ωB97M-V/C-PCM//B3LYP-D4 run on reaction H2O2 + Sn(OH)(CH3)2(OSn(OH)2(CH3)) → Sn(OH)(CH3)2(OOH) + Sn(OH)3(CH3) in aqueous solution, non-ionized species at 1 mol·L⁻¹ in pure water, solvent not modeled explicitly (remark: checked against only a few measurements) finished: Gibbs free energy of reaction at 25 °C = 3.7 kJ/mol
r²SCAN run on cubic lanthanum sesquioxide [Ia-3], interstitial Pd atom finished: QTAIM charge of the Pd atom with the defect in the +4 charge state = 1.26 e, QTAIM charge of the Pd atom with the defect in the +3 charge state = 0.96 e, QTAIM charge of the Pd atom with the defect in the +2 charge state = 0.70 e, QTAIM charge of the Pd atom with the defect in the 0 charge state = -0.08 e, QTAIM charge of the Pd atom with the defect in the -3 charge state = -1.00 e
r²SCAN run on Sn_B-doped cubic BN (F-43m) at 1.56% B-site occupancy (1.3×10^21 cm^-3), periodically doped with neutral impurities, r2SCAN cell parameters from before doping, excluding SOC (remark: the same calculation in HSE06 missed its lab check) finished: Fermi energy referenced to the VBM = 5.356 eV, conduction-electron optical mass m_opt = 0.439 m_e, intraband plasma frequency = 2.04 eV
rev-vdW-DF2//r2SCAN+rVV10 run on hydroxylated rutile-SnO2(110) carrying 4.7 terminal OH nm⁻² and 4.7 bridging OH nm⁻², reaction O-H* + Ga(NMe2)3 → O-Ga(NMe2)2* + HNMe2 (first ligand exchange), 1.29 nm² simulation cell (remark: not checked against measurements; a structure isn't fully relaxed; charge probably enters the slab's conduction band, so it's sensitive to the k-mesh and method; sensitive to the slab's thickness) finished: reaction energy at the most stable site found, from separated reactants to separated products = -0.90 eV
r²SCAN run on amorphous Ga-Zn oxide (Ga:Zn = 2:1), Ga atom (bonded to 4 O; 3.07 Å from the defect) at interstitial H (charge -1; as a hydroxyl; nearest metals Ga at 2.5 Å, Ga at 2.7 Å, Ga at 3.1 Å, Ga at 3.3 Å and Ga at 3.3 Å) (remark: such values missed their lab check; a learned potential made the glass; metals trap two of the electrons; includes a lasting rearrangement of the glass) finished: C_Q (e²qQ/h) of ⁷¹Ga = 15.4 MHz, quadrupolar asymmetry parameter ηQ = 0.56
RPBE//rev-vdW-DF2 run on CH3C(CH)(CH3)NH2 on W(110) (remark: the same calculation in rev-vdW-DF2 missed its lab check) finished: formation energy relative to CH4(g), NH3(g) and H2(g) = 3.16 eV
HSE06 on r2SCAN geometries run on amorphous indium zinc oxide with an atomic In:Zn ratio of 2:1, O atom (bonded to 2 In and 2 Zn; 2.93 Å from the defect) at interstitial H (charge +1; as a hydroxyl; nearest metals Zn at 2.4 Å, Zn at 2.5 Å, Zn at 2.5 Å, In at 2.8 Å and Zn at 2.9 Å) (remark: such values missed their lab check; a learned potential made the glass; the sign means little, as η is near 1) finished: nuclear quadrupole coupling constant C_Q of ¹⁷O = -2.40 MHz
LAK on r2SCAN geometries run on bromine-doped CdTe (F-43m) with a dopant concentration of 2.3×10²⁰ atoms/cm³ (1.56% of the tellurium replaced), periodically repeated neutral impurity, at the pure host's r2SCAN+rVV10 lattice constants, SOC not included (remark: not checked against measurements) finished: computed host Eg without dopants = 1.410 eV
G0W0@ωB97X-D3(BJ)//ωB97X-D3(BJ) run on gaseous WF2, name: tungsten difluoride (remark: not checked against measurements; a ground state's spin is unsure) finished: negative of the energy of occupied level 1 relative to vacuum, counted from the highest, degenerate levels grouped = 8.0 eV, negative of the energy of occupied level 2 relative to vacuum, counted from the highest, degenerate levels grouped = 9.5 eV, negative of the energy of occupied level 3 relative to vacuum, counted from the highest, degenerate levels grouped = 9.8 eV, negative of the energy of occupied level 4 relative to vacuum, counted from the highest, degenerate levels grouped = 15.9 eV, negative of the energy of occupied level 5 relative to vacuum, counted from the highest, degenerate levels grouped = 16.0 eV, negative of the energy of occupied level 6 relative to vacuum, counted from the highest, degenerate levels grouped = 16.6 eV
LAK with a full core hole on r2SCAN geometries run on amorphous gallium zinc oxide with an atomic Ga:Zn ratio of 1:5, O atom (neighbours Zn at 1.96 Å (which has 4 O), Zn at 1.97 Å (4 O), Zn at 1.97 Å (4 O), Zn at 2.00 Å (4 O)), quenched configuration 7, free of defects, after an energy-lowering rearrangement, broadening width 1 eV, measured ZnO peak used as the energy calibration standard (remark: such values missed their lab check; a learned potential made the glass) finished: O K-edge absorption onset at a cross section of 0.25 Mb = 531.98 eV, intensity-weighted mean energy of the O K-edge absorption (528–548 eV) = 538.52 eV, oxygen K-edge absorption peak energy (1st of 3 peaks) = 533.7 eV, O K-edge NEXAFS peak energy (2nd peak out of 3) = 537.2 eV, O K-edge XANES peak position (peak 3 of 3) = 540.8 eV
r2SCAN on HSE06 geometries run on wurtzite gallium mononitride, Al–Be complex (Al(Ga)–Be(Ga)), net charge 0, electron spin 1/2, roughly Cs local symmetry finished: spin population summed over all Al atoms = 0.00 electrons, spin population summed over all Be atoms = 0.00 electrons, spin population summed over all Ga atoms = -0.01 electrons, spin population summed over all N atoms = 1.01 electrons
rev-vdW-DF2 run on reaction Ir(MeCp)(cod)* → Ir(MeCp)* + cod* on Ir(100), cod: 1,5-cyclooctadiene (remark: this method missed its lab check; the path may rise further; only an estimate, as no saddle converged) finished: Ea from the adsorbed reactant = 1.61 eV, Ea,app (from the gas-phase reactant) = -0.09 eV
PBEsol run on a single In adatom on monolayer MoTe2 (remark: the same calculation in r2SCAN+rVV10 missed its lab check on metal adatoms) finished: atomic adsorption energy with respect to the isolated atom (negative means binding) = -1.286 eV
r2SCAN+rVV10 run on bare Mo(110), band of the antisymmetric C-H stretch of CH3 bonded to three Mo (the lower in wavenumber of 2 such; one mode per cell) at the reacting site before the step Me* + H* → CH4 (earlier: CH4 dissociates at a bond to H), 1.1 nm² cell finished: bond length averaged over the stretching bonds = 1.119 Å, Cartesian spring constant between the bonded atoms along the internuclear axis = 24.0 eV/Å²
HSE06+D3(BJ)//r2SCAN+rVV10 run on Nb_4 cluster on β-Si3N4(10-10) with 4.5 NH2 and 4.5 NH groups per nm², lowest-energy geometry found, no chemical reaction with the support (remark: the same calculation in r2SCAN+rVV10 missed its lab check; rests on an intact structure that is metastable against reacting with the surface) finished: Eb = [n E_adatom/slab − E_cluster/slab − (n − 1) E_slab]/n = 1.98 eV, Eb/n relative to isolated gas-phase atoms (positive = bound) = 3.79 eV, energy to split into supported clusters of 2 and 2 atoms = 2.74 eV
r²SCAN run on BeSe [F-43m], in tension along [110], other stresses relaxed finished: lowest phonon frequency at 20% tensile strain (small-supercell wavevectors, translational modes excluded, negative if imaginary) = 1.96 THz
r2SCAN on HSE06 geometries run on alpha-aluminum(III) oxide [R-3c], Al-site Nb, charge -1, spin 3/2, about C3 symmetry, nucleus: Al with 6 O at 1.84 to 2.01 Å, 3.52 Å from the atom with the most spin, mean of 3 alike (remark: the isotropic part lacks core polarization) finished: ²⁷Al isotropic hyperfine coupling constant = 7.52 MHz, ²⁷Al anisotropic hyperfine constant b (A∥ = a + 2b) = 0.67 MHz
B3LYP-D4/C-PCM run on third transition structure for aqueous oxidation of the In-As bond in In(OH)2(H2O)-AsH2 (InAs cluster) by H2O2, 4 further explicit waters, etchant at 1 mol/L, multistep oxidation; at this point: In-As breaks (remark: the vibrations don't confirm a saddle) finished: In-As bond distance (bond to the leaving group) = 3.286 Å, imaginary frequency magnitude = 26 cm-1
r2SCAN+rVV10 run on a 4-atom Mg cluster on bare InP(110), lowest heaped or upright form finished: shortest Mg-Mg distance in the cluster = 2.85 Å, distance to the nearest surface P atom = 2.46 Å, net Hirshfeld spin moment of the cluster = 0.0 μB, cluster–support adhesion energy, E_adh (gas-phase cluster fixed in the adsorbed geometry as reference, positive for binding) = 4.42 eV
r2SCAN+rVV10 run on clean AlAs(001)-c(4×4)β, reaction PH2C(CH3)3(g) → PHC(CH3)3* + H* (dissociative adsorption) at the two atoms of one dimer (bare As and bare As), the dimer is the middle one of its block, 1.28 nm² cell (remark: its k-points omit Γ, so the gap may be too wide) finished: vacuum-referenced highest occupied level of the unreacted slab = -5.33 eV, lowest unoccupied orbital energy of the unreacted slab on the vacuum scale = -4.15 eV
PBEsol on HSE06 geometries run on m-zirconium(IV) oxide, C–Hf complex (C(O)–Hf(Zr)), charge +3, spin 1/2, on the O site with 3 Zr at a mean 2.09 Å, about C1 symmetry, nucleus: Zr with 6 O at 2.06 to 2.21 Å and 1 C at 2.33 Å, 2.33 Å from the atom with the most spin finished: CQ(⁹¹Zr) = 36.7 MHz, local spin population from Voronoi analysis = 0.115 electrons
HISS run on missing O atom near the interface of amorphous HfO2 with amorphous SiO2, atomistic model 2, 1.2 Å into the amorphous SiO2 from interface 1, total charge 0, reaction: Si-Si + H2 → Si-H + H-Si (remark: one path at one site in one model; an end point may not be fully relaxed; may include a change elsewhere in the stack; not checked against measurements) finished: Ea (forward) = 2.62 eV
r2SCAN+rVV10 run on polar Pca2₁ HfO2 with anion-site N at 3.12% and charge-compensating O vacancies at 1.56% of the O sites, (111)-oriented film, 0% biaxial strain, Hf32O61N2 supercell finished: average Bader charge per Hf atom = 2.71 e
HSE06 on r2SCAN geometries run on amorphous gallium zinc oxide with an atomic Ga:Zn ratio of 5:1, Zn atom (neighbours O at 1.90, 1.93, 1.95 and 2.36 Å; H at 1.74 Å; nearest metal Ga at 2.96 Å; 1.74 Å from the defect) at an O vacancy holding two H (charge +1; as two H on metals; the missing O was bonded to 2 Ga and 1 Zn; nearest metals Ga at 1.8 Å, Ga at 2.2 Å, Zn at 2.3 Å, Ga at 2.9 Å and Ga at 3.2 Å) (remark: a learned potential made the glass; the structure isn't a minimum in HSE06; this form is never the stable one in HSE06) finished: l = 0 component of the spin population in the atom's PAW augmentation sphere = -0.006 electrons, p-orbital spin population in the atom's PAW sphere = 0.028 electrons, local d spin magnetization in the PAW sphere = 0.060 electrons
HISS run on N_3≡Si configuration, Si substituting for the dangling-bond Ga, near the interface of Si3N4 on the polar Al0.25Ga0.75N faces, Al0.25Ga0.75N side of interface 1 with Si3N4 (Al0.25Ga0.75N(0001), metal polarity), distance 0.6 Å (remark: one site in one model; the defect moves or rebonds away from this site; the same calculation in HSE06 missed its lab check) finished: +2/+1 CTL relative to the Al0.25Ga0.75N VBM = 2.81 eV
optB88-vdW//rev-vdW-DF2 run on Rh(CH2CHCH2)(CO)2* + O* → Rh(CH2CHCH)(CO)2* + OH* over Rh(211) at an O precoverage of 7.5 per nm², periodic surface cell of 1.07 square nanometres (remark: the same calculation in rev-vdW-DF2 missed its lab check on clean surfaces' barriers; the layer rearranges into a higher form than its reference, and a lower one may exist; it binds differently on the clean surface) finished: change in apparent activation energy relative to the clean surface, both measured from the gas phase = 2.51 eV
r2SCAN+rVV10 run on (0001)-oriented wurtzite-phase ZnO, surface-hydroxylated to 5.6 bridging OH groups/nm², Si atom (in H8NSi3; bonded to 2 H and N, and to O of the surface; Si-N 1.80 Å, Si-surface O 1.60 Å) of reacted trisilylamine (split into H8NSi3 (on O and Zn) and H (on Zn)), areal coverage of 0.92 per square nanometer (remark: the slab has an unscreened polarization field; other products may be lower) finished: length of the Si–H bond = 1.49 Å, height h above the top non-H atom of the adsorbate-free slab = 1.6 Å
r2SCAN+rVV10//rev-vdW-DF2 run on the reaction Ni(iPr-amd)2(g) + 1/3 Si3H8(g) → NiSi(s) + 2 CH3CH(CH3)NCHCH3(g) + 4/3 CH3CCH(g) + 2 HCN(g) + 11/3 H2(g), iPr-amd: N,N'-diisopropylacetamidinate (remark: this method missed its lab check, putting depositions too far uphill) finished: electronic reaction energy ΔEr = 6.45 eV, Gibbs free energy of reaction at 200 °C and 1 bar partial pressure of each gas = -0.09 eV, Gibbs free energy of reaction at 300 °C and 1 bar partial pressure of each gas = -1.25 eV, Gibbs free energy of reaction at 400 °C and 1 bar partial pressure of each gas = -2.40 eV
binary-encounter-Bethe (BEB) theory on G0W0 levels//ωB97X-D3(BJ) run on gaseous ZrHCl3, name: trichlorohydridozirconium (remark: not checked against measurements) finished: maximum total electron-impact ionization cross section = 14.7 Å², position of the maximum in the electron ionisation cross-section = 69 eV
r2SCAN+rVV10 run on unsupported 6-cation-layer (111) slab cleaved from ferroelectric o-ZrO2 (Pca21), polar along c, 1×2 in-plane supercell, 2 ion pairs adsorbed (OH⁻ on the positive side, H⁺ on the negative side), 2 substitutional yttrium on zirconium sites and 1 oxygen vacancy per 92 Å² supercell, dopants in the cation plane nearest the positive polar surface (remark: not checked against measurements; sensitive to the arrangement of H) finished: doping-induced change in the vacuum level difference (positive polar surface minus negative polar surface) = 0.02 eV
r2SCAN with half a core hole run on a-InGaZnO (In:Ga:Zn = 3:2:1), O atom (neighbours Ga at 1.85 Å (which has 4 O), Zn at 1.86 Å (4 O), In at 2.06 Å (5 O); 2.32 Å from the defect) at an O vacancy (charge +2; the missing O was bonded to 1 In, 2 Ga and 1 Zn; nearest metals In at 2.3 Å, Zn at 2.4 Å, Ga at 2.6 Å, Ga at 2.7 Å and Ga at 3.1 Å), spectrum broadened by 1 eV, photon energies calibrated using the experimental ZnO peak (remark: not checked against measurements; a learned potential made the glass) finished: O K-edge σ_abs at peak 1 of 2 = 1.34 Mb, peak absorption cross section at the oxygen K edge (2nd peak out of 2) = 0.49 Mb
r²SCAN run on amorphous In-Ga-Zn oxide (In:Ga:Zn = 1:3:6), In atom (bonded to 5 O; 3.75 Å from the defect) at an O vacancy (charge 0; the missing O was bonded to 1 Ga and 3 Zn; nearest metals Ga at 1.6 Å, Zn at 1.7 Å, Zn at 1.8 Å, Zn at 2.7 Å and Zn at 3.0 Å) (remark: not checked against measurements; a learned potential made the glass; with the core hole its sign may differ) finished: initial-state In 1s core-level shift (CLS) from the mean In binding energy in the defect-free film = 0.38 eV, In 1s BE shift (initial state only, same atom, defective minus pristine) = 0.00 eV